First-principles data

[r2SCAN+U] orthorhombic Zn(VO)2(PO4)2 in Fdd2, No. 43: asymptotic Curie temperature = 16 K
[r²SCAN] Li8RhO6 in R-3: in-plane electron effective mass m*ab = 16 m_e, electron effective mass along c = 24 m_e
[r²SCAN] tetragonal TiPt9In2 in P4/mmm, No. 123: cell volume per atom = 15.8 A^3/atom
[r²SCAN] monoclinic La8Ir4Pt in C2/m, No. 12, Mössbauer hyperfine parameters of 193Ir: mean IS (vs. metallic Ir) = 3.53 mm/s
[r²SCAN] orthorhombic CoSe2 in Pnnm, No. 58: shear modulus μ = 51.8 GPa, E = 132 GPa, Poisson's coefficient ν = 0.28, crystallographic density Dx = 6.90 g/cc, bulk modulus (K) = 99.3 GPa, universal elastic anisotropy index = 0.18 [measured: density = 7.22 g/cm³ (hastite, calculated from X-ray cell)]
[r²SCAN] SrZn5Ga7 in Imm2: D(EF) = 0.30 per eV per atom
[r²SCAN] Nb2CrIr9 in P4/mmm: magnitude of the Cr quadrupole coupling constant = 3.45 MHz, highest NQR transition frequency for Cr = 1.72 MHz
[r²SCAN] monoclinic Sr6Ag2Au in P21/c, No. 14: zz component of the Ag electric-field-gradient tensor in its principal axis system = -3.45 ×10²¹ V/m², EFG asymmetry (Ag) = 0.97
[r²SCAN] Y4Ge2N in I4/mmm: D(EF) = 0.70 per eV per atom
[r2SCAN+U] monoclinic CaMn(PO4)2 in C2/m, No. 12: electron DOS mass mde = 13 m_e, conduction band effective density of states Nc at 300 K = 1.2e+21 cm⁻³, separation between the lowest conduction band and the next one of the same spin = 0.32 eV, effective mass of holes = 2.5 m_e, hole density-of-states effective mass = 3.7 m_e, effective density of states in the valence band at 300 K = 1.8e+20 cm⁻³
[r²SCAN] monoclinic CaSbO2I in P21/m, No. 11: electron effective mass along b = 0.58 m_e, electron effective mass along a direction 13° from [10−1] = 0.67 m_e, electron effective mass along a direction 10° from [101] = 4.4 m_e
[HSE06] trigonal TlRhVCl6 in P312, No. 149: calculated minimum direct band gap = 1.82 eV, calculated Eg^SOC = 1.65 eV